{"compound": "dissociation of adsorbed CH3C(CH)C(CH2)CH3 into adsorbed CH3C(C)C(CH2)CH3 and H on Ru(10-15)", "method": "RPBE//rev-vdW-DF2", "remark": "not checked against measurements", "ΔE of reaction with adsorbates at infinite separation [eV]": -0.71}
{"compound": "reaction HI* + Br* → HBr* + I* on Mo(110) precovered with 6.2 I per nm²", "system": "in-plane cell area 1.12 nm²", "method": "r2SCAN+rVV10//rev-vdW-DF2", "remark": "not checked against measurements", "ΔE of reaction with adsorbates at infinite separation [eV]": -0.02}